First-principles data

Compound	Space group	System	Method	QTAIM charge of the F atom with the defect in the -1 charge state [e]
HfZrO$_{4}$	No. 4	interstitial F atom, chemically ordered alloy	r2SCAN meta-GGA	-0.80